compound & symmetry & theory & valence-band spin splitting [meV] & valence-band linear Rashba/Dresselhaus spin-splitting coefficient [eV Å] & spin splitting of the conduction band [meV] & CB spin-splitting coefficient α [eV Å] \\
\hline
LiBi2Cl7 & #2 & r2SCAN+SOC & 0.00 & 0.00 & 0.00 & 0.00 \\